Simulation summary

crystal & symmetry & system & functional & remark & formation energy E$_f$ of the defect with charge 0 for a Fermi level at the top of the valence band [eV] & formation energy E$_f$ of the defect with charge -2 for a Fermi level at the top of the valence band [eV] \\
\hline
LiMg2RuH7 & P63/mmc & Mg vacancy, in equilibrium with the phases into which the crystal would decompose & r2SCAN with HSE06 band edges & further charges may be stable & 2.43 & 8.17 \\